According to r2SCAN+D4, NSF3 in Pnma has a calculated least direct gap of 5.03 eV.

At the r²SCAN level, Pd6GeSi2 in P-62m shows a density of 9.78 g/cm³, a cohesive energy of 4.81 eV/atom and a states at Fermi level of 0.196 per eV per atom.